Au (space group Fm-3m), in shear on (110) along [1-10], other stresses relaxed; r2SCAN meta-GGA (remark: so low a stress is rough, and there may be a later peak); shear stress (true) at 17.5% applied shear strain: 0.76 GPa; shear stress (true) at 21% applied shear strain: 0.69 GPa; shear stress (true) at 24.5% applied shear strain: 0.54 GPa
InGaZnO4 in a low-density amorphous state at 4.75 g/cm³, O atom (bonded to 1 In, 1 Ga and 1 Zn; 3.62 Å from the defect) at interstitial H (charge -1; as H on metal; nearest metals In at 1.8 Å, Ga at 3.0 Å, Ga at 3.0 Å, In at 3.0 Å and Zn at 3.1 Å); r2SCAN meta-GGA (remark: such values missed their lab check; a learned potential made the glass; usually not the lowest form at this charge); ¹⁷O NMR quadrupolar coupling parameter C_Q: -4.31 MHz; electric field gradient asymmetry parameter: 0.89
Zn in place of one Ni atom 1.6 Å below the Ni/Si-terminated NiSi(010) surface, axes b < a < c; RPBE on rescaled rev-vdW-DF2 geometries (remark: the same calculation in rev-vdW-DF2 missed its lab check on pure metals; metastable, as a structure with a displaced host atom lies lower); E_sub (Zn from Zn(s), Ni to FM Ni(s)): 1.83 eV; solute segregation energy (zero at the corresponding site 5.0 Å deep, negative where this site is more stable): -0.21 eV
isolated Ag atom on free-standing monolayer 1H-MoS2 stretched biaxially by 6%, with two closest-spaced S vacancies on opposite faces; r2SCAN+rVV10 (remark: this method missed its lab check); E_sheet + E_free atom − E_sheet+atom at the most stable site: 3.36 eV; saddle-point energy for permeation relative to the free atom: -2.54 eV; energy at the most stable site relative to bulk Ag: -0.20 eV; ΔETS for passing through the sheet (ref. bulk Ag): 0.62 eV; relative energy of the deepest site (zero: adatom on pristine sheet): -1.93 eV; relative energy of the pass-through transition state (zero: adatom on pristine sheet): -1.11 eV
ScNi4Sn (space group F-43m), r2SCAN structure; LAK + Boltzmann transport with a constant mean free path (remark: the same calculation in r2SCAN missed its lab check); apparent charge-carrier density from the modulus of the mean Hall constant at 295 K: 3.71 ×10²² cm⁻³; μ_Hall/ℓ (T = 295 K, MFP ℓ in nm): 1.16 cm²/Vs
AlN, vacancy on the nitrogen sublattice, charge 0, spin 1/2, about Cs symmetry, nucleus: N with 4 Al at 1.88 to 1.89 Å, 1.88 Å from the atom with the most spin; r2SCAN on HSE06 geometries; ¹⁴N nuclear quadrupole coupling constant: -0.09 MHz; net spin within the atom's Voronoi cell: 0.061 electrons
low-quartz SiO2 (0001) surface capped with F at 9.7 atoms per nm², etch step (*O)2SiF2 + CHF3(g) → (*O)SiF3 + *OCHF2 (CHF3 breaking the Si-O back bond), periodic slab with a lateral area of 1.44 nm²; transition-state theory on rev-vdW-DF2//r2SCAN+rVV10 (remark: r2SCAN+rVV10 missed its lab check on barriers); log10(r/s⁻¹) for barrier crossing per vacant site from the gas at 1 Torr and 25 °C: -45.9; log10(r/s⁻¹) for barrier crossing per vacant site from the gas at 1 Torr and 250 °C: -25.9; log10(r/s⁻¹) for barrier crossing per vacant site from the gas at 1 Torr and 600 °C: -15.0; log₁₀ of the surface reaction rate constant k (s⁻¹) from the adsorbed state at 25 °C: -37.5; log₁₀ of the surface reaction rate constant k (s⁻¹) from the adsorbed state at 250 °C: -16.8
CoCl2(10-14) carrying one additional CoCl2 formula unit, reaction Co(Me2amd)2* → Co(Me2amd)2(g) (Me2amd = N,N'-dimethylacetamidinate) at the added Co atom (originally bonded to 4 Cl), lateral cell area of 1.49 nm²; RPBE//r2SCAN+rVV10 (remark: not checked against measurements; another spin state is close in energy; its electronic state is in doubt); energy change on desorption of the etch product: 0.23 eV
gaseous AsO, name: arsenic monoxide; binary-encounter-Bethe (BEB) theory on Hartree-Fock orbitals with an ωB97M-V threshold (remark: not checked against measurements); rate coefficient for ionization by electron impact (Maxwell–Boltzmann distribution, k_BT_e = 2 eV): 2.4e-16 m³/s; rate coefficient for ionization by electron impact (Maxwell–Boltzmann distribution, k_BT_e = 3 eV): 1.5e-15 m³/s; rate coefficient for ionization by electron impact (Maxwell–Boltzmann distribution, k_BT_e = 5 eV): 8e-15 m³/s; rate coefficient for ionization by electron impact (Maxwell–Boltzmann distribution, k_BT_e = 10 eV): 3.7e-14 m³/s
Si3N4(0001) (β phase, NH2: 6.0 nm⁻², NH: 6.0 nm⁻²), Hf atom (in Cl4H5HfN3Ta; bonded to 3 N, and to 4 N of the surface) of the adsorbed product of the step Hf-N-H* + TaCl5 → Hf-N-TaCl4* + HCl (earlier: HfCl4 binds at N-H and loses Cl as HCl, then NH3 replaces the grafted group's Cl with NH2, releasing HCl (three times)), coverage = 0.67/nm2; r2SCAN+rVV10 (remark: the product may have lower forms); distance from Hf to its nearest bonded N neighbour: 2.13 Å; longest Hf–N bond length: 2.24 Å; minimum Hf–N bond distance to the substrate: 2.10 Å; maximum bond length r_max(Hf–N_surf): 2.60 Å; perpendicular height above the outermost heavy atom of the adsorbate-free substrate: 0.6 Å
amorphous indium zinc oxide with an atomic In:Zn ratio of 1:2, O atom (bonded to 1 In and 3 Zn; 3.74 Å from the defect) at interstitial H (charge -1; as a hydroxyl; nearest metals Zn at 2.5 Å, Zn at 2.5 Å, Zn at 2.6 Å, Zn at 2.6 Å and In at 2.7 Å); HSE06 on r2SCAN geometries (remark: such values missed their lab check; a learned potential made the glass; it may ionize in a larger cell; metals trap two of the electrons, and in HSE06 such forms are almost never as stable as charge +1); ¹⁷O NMR quadrupolar coupling parameter C_Q: -3.51 MHz
clean W(110), reaction [C2H3O2]* + Mo(C6H6)2 → [C2H3O2]Mo(C6H6)* + C6H6 at a full inhibitor layer of acetic acid (bound by AcOH → C2H3O2* + ½ H2; 7.4 per nm²), lateral cell area: 1.48 nm²; optB88-vdW//r2SCAN+rVV10 (remark: not checked against measurements; a structure isn't fully relaxed); reaction energy with the products still adsorbed, referenced to the separated reactants: 0.68 eV; net reaction energy with reactants and products at infinite separation: 1.20 eV